Calculated properties

L10 IrMn was studied in DFT (r2SCAN), where its spin polarisation of the current, negative for the minority spin equals 0.00 %, its lowest plasma frequency of any direction equals 4.18 eV, its highest plasma frequency of any direction equals 5.55 eV, its resistivity times mean free path equals 10.6 10⁻¹⁶ Ω m², its resistivity times mean free path, along the best axis equals 9.2 10⁻¹⁶ Ω m² and its resistivity times mean free path, along the worst axis equals 15.5 10⁻¹⁶ Ω m².

Within DFT-PBEsol, the (012) surface of Ga<sub>2</sub>Ti<sub>5</sub> (Imma, No. 74) is found to have a work function of 4.02 eV.

TaTeI<sub>3</sub> (C2/c, No. 15) was studied in hybrid DFT (HSE06), where its computed least direct gap equals 1.64 eV, its computed band gap with spin-orbit coupling equals 1.59 eV, its density equals 5.48 g/cm³ and its energy above competing phases equals -14 meV/atom.

Mo<sub>2</sub>NbTaB<sub>4</sub> (Pm, No. 6) was studied in DFT-PBEsol, where its net moment equals 0.00 μB/atom.

The (0001) surface of CdK<sub>6</sub>As<sub>2</sub>Se (R-3m, No. 166) was studied in r2SCAN+rVV10, where its surface energy equals 0.23 J/m2.

Within r2SCAN+rVV10, Zn<sub>12</sub>CdMg<sub>11</sub>O<sub>24</sub> (P-3m1, No. 164) is found to have a net moment of 0.00 μB/atom.

Cs3SeS4 (P-1) was studied in r2SCAN+rVV10, where its mean surface energy of the equilibrium shape equals 0.20 J/m², its share of the equilibrium shape on its main form of face equals 30 %, its flatness of the equilibrium shape equals 1.21, its elongation of the equilibrium shape equals 1.09, its sphericity of the equilibrium shape equals 0.88 and its formation energy of a 5 nm particle equals -0.863 eV per atom.

Ag<sub>2</sub>SiTe<sub>2</sub>Se (Cmc2<sub>1</sub>, No. 36) was studied in hybrid DFT (HSE06), where its computed least direct gap equals 1.45 eV and its computed band gap with spin-orbit coupling equals 1.04 eV.

InBiTeO<sub>6</sub> (P312, No. 149) was studied in G0W0 from r2SCAN (with r2SCAN's spin-orbit coupling added), where its computed least direct gap by G0W0 with spin-orbit coupling equals 3.32 eV and its computed excess of the least direct gap over the band gap by G0W0 with spin-orbit coupling equals 0.02 eV.

Ti<sub>3</sub>CaO<sub>5</sub> (P2<sub>1</sub>/m, No. 11) was studied in r2SCAN+U, where its bulk modulus equals 165 GPa.

Within DFT (r2SCAN), interstitial B in L12 YPt3 (Pm-3m) is found to have a binding energy of one added B atom of 1.85 eV, a volume that one added B atom takes up of 9.0 Å³ and a change of the cell's net moment with one B atom added of 0.00 μB.

Sr2CrRuO8 (I-4m2) was studied in hybrid DFT (HSE06), where its computed least direct gap equals 2.64 eV.

Ta<sub>2</sub>AgNaO<sub>6</sub> (C2/m, No. 12) was studied in DFT (r2SCAN), where its computed least direct gap equals 3.43 eV and its computed band gap with spin-orbit coupling equals 3.31 eV.

ordered Mg<sub>0.25</sub>Zn<sub>0.75</sub>O (Pmn2<sub>1</sub>, No. 31) was studied in DFT (r2SCAN), where its energy of formation equals -1.95 eV/atom.

Ga<sub>3</sub>Cu<sub>2</sub>AgO<sub>6</sub> (P6<sub>3</sub>/mmc, No. 194) was studied in hybrid DFT (HSE06), where its volume equals 11.3 Å³/atom.

Hf<sub>3</sub>C<sub>2</sub>As<sub>2</sub> (P-3m1, No. 164) was studied in DFT (r2SCAN), where its density equals 10.70 g/cm³, its energy above competing phases equals 183 meV/atom, its cohesive energy equals 6.52 eV/atom and its states at Fermi level equals 0.43 per eV per atom.

Within DFT (r2SCAN), AuBe5-type Ni<sub>5</sub>Zr (F-43m, No. 216) is found to have a density of 8.70 g/cm³, an energy above competing phases of 0 meV/atom, a cohesive energy of 5.13 eV/atom and a states at Fermi level of 0.68 per eV per atom.

Within DFT (r2SCAN), ZnBiBa<sub>2</sub>O<sub>6</sub> (Fm-3m, No. 225) is found to have a shear modulus of 42 GPa and a Young's modulus of 112 GPa.

Within r2SCAN+U+rVV10, V<sub>3</sub>MgO<sub>6</sub> (P1, No. 1) is found to have a net moment of 0.00 μB/atom.

AgCu<sub>3</sub>Sc<sub>4</sub> (Im-3m, No. 229) was studied in DFT (r2SCAN), where its bulk modulus equals 94 GPa.

Within DFT (r2SCAN), MoNb<sub>2</sub>BC<sub>2</sub> (Cmcm, No. 63) is found to have a shear modulus of 206 GPa and a Young's modulus of 507 GPa.

NiLi<sub>2</sub>O<sub>3</sub> (C2/m, No. 12) was studied in r2SCAN+U, where its bulk modulus equals 133 GPa.

Within DFT (r2SCAN), MgSiB<sub>2</sub>O<sub>6</sub> (R-3, No. 148) is found to have a density of 3.46 g/cm³, an energy above competing phases of 60 meV/atom and a cohesive energy of 6.33 eV/atom.

Within DFT (r2SCAN), CoMgGe (P4/nmm, No. 129) is found to have a volume of 15.2 Å³/atom.